Calculated properties

Compound	Symmetry	Case	Theory	Remark	Result
beta-Si$_{3}$N$_{4}$	-	$\mathrm{Rh_{i}}$ defect, charge -2, spin 1/2, about C3h symmetry, nucleus: Rh with 3 Si at 2.45 to 2.47 Å and 3 N at 2.55 to 2.58 Å, part of the defect and with the most spin	DD-PBE0 on HSE06 geometries	this charge is never the stable one	Voronoi atomic spin population ρ 0.257 electrons
AlN	-	nearest-neighbor $\mathrm{Y_{Al}}$–$\mathrm{Si_{Al}}$ pair, charge 0, spin 1/2, about C1 symmetry, nucleus: Al with 4 N at 1.87 to 1.90 Å, 3.13 Å from the atom with the most spin	r2SCAN on HSE06 geometries	-	²⁷Al quadrupolar coupling constant -2.37 MHz; Voronoi atomic spin population ρ 0.015 electrons
one incorporated water molecule, molecular or as an OH pair, in amorphous Ga-Zn-O with atomic ratio Ga:Zn = 1:2	-	Fermi level at the conduction band minimum, against water vapour	HSE06 (relaxed in HSE06)	a learned potential made the glass; not checked against measurements, and a related check on crystals missed; without dispersion	spread (standard deviation) of the formation energy across near-void sites, charge state 0, dissociated into two hydroxyls 0.36 eV; σ(E$_{f}$) over sites next to voids, molecular form, q = 0 0.27 eV
amorphous phase of In-Ga-Zn-O with 2:1:1 cation stoichiometry	-	O atom (neighbours In at 2.05 Å (which has 4 O), In at 2.07 Å (5 O), In at 2.12 Å (5 O); 2.22 Å from the defect) at an O vacancy (charge +2; the missing O was bonded to 2 In and 2 Ga; nearest metals In at 2.2 Å, In at 2.5 Å, Ga at 2.5 Å, Ga at 2.6 Å and In at 3.0 Å), 1 eV broadening, energy scale calibrated to ZnO's measured peak	r2SCAN with half a core hole	not checked against measurements; a learned potential made the glass; includes a lasting rearrangement of the glass	O K-edge absorption intensity at the top of peak 1 of 3 (as a cross section) 1.30 Mb; σ$_{abs}$ at O K-edge peak 2 of 3 0.73 Mb; absolute height of the 3rd of 3 oxygen K-edge absorption peaks 0.54 Mb
monoclinic HfO2	P21/c	La on Hf's site next to N on O's site, charge -1, spin 1/2, on the O site with 4 Hf at a mean 2.20 Å, about C1 symmetry, nucleus: O with 3 Hf at 2.05 to 2.15 Å, 2.79 Å from the atom with the most spin	hybrid DFT (HSE06)	this charge is never the stable one	Fermi contact hyperfine coupling a$_{iso}$ of ¹⁷O -8.67 MHz; ¹⁷O anisotropic hfi parameter (A∥ − a)/2 -5.56 MHz; ¹⁷O quadrupole coupling constant -0.70 MHz; η$_{EFG}$ 0.52; Voronoi atomic spin population ρ 0.032 electrons; spin-up minus spin-down s occupation in the atom's PAW sphere 0.001 electrons
bare Cu2O(111)	-	N atom (bonded to O of the surface) of reacted NF3 (split into NO (with O from the slab, with no bond to the surface) and 3 × F (on Cu)), coverage 0.81 per nm²	r2SCAN on r2SCAN+rVV10 geometries	another termination may be more stable; the surface is metastable, as it has a lower form; includes a rearrangement of the slab; other products may be lower; less sure, as electrons probably drifted into a level that the hole pulls down	Bader atomic charge q(N) in the core-hole final state, hole charge counted 0.17 e; ΔN$_{Bader}$ of the adsorbate (core-hole state minus ground state, overestimates charge transfer) 1.84
amorphous phase of In-Ga-Zn-O with 1:3:2 cation stoichiometry	-	O atom (neighbours Ga at 1.85 Å (which has 4 O), Ga at 1.89 Å (4 O), Ga at 1.98 Å (5 O), In at 2.49 Å (6 O); 2.43 Å from the defect) at an O vacancy (charge +2; the missing O was bonded to 1 In, 2 Ga and 1 Zn; nearest metals In at 2.0 Å, Ga at 2.3 Å, Zn at 2.4 Å, Ga at 2.4 Å and In at 2.7 Å), 1 eV broadening, energy scale calibrated to ZnO's measured peak	r2SCAN with a full core hole	such values missed their lab check; a learned potential made the glass; includes a lasting rearrangement of the glass	leading-edge position of the O K-edge XAS at σ$_{abs}$ = 0.25 Mb 533.14 eV; E$_{centroid}$ (O K-edge XAS, 528–548 eV) 539.07 eV; X-ray absorption peak energy E$_{p}$ (O K edge, 1st of 3 peaks) 534.9 eV; E$_{peak}$ (O K-edge XAS, 2nd of 3 peaks) 537.9 eV; energy position of peak 3 of 3 in the O K-edge absorption spectrum 542.5 eV
AlSb	-	$\mathrm{Ta_{Al}}$ defect, neutral, 2 unpaired electrons, 1e20 defects/cm³	r2SCAN + T-matrix and Boltzmann transport	this method missed its lab check; leaves out scattering by the defect's spin or reorientation	lattice thermal conductivity reduction at room temperature 63 %; defect contribution to the thermal resistivity at room temperature 27 m K/kW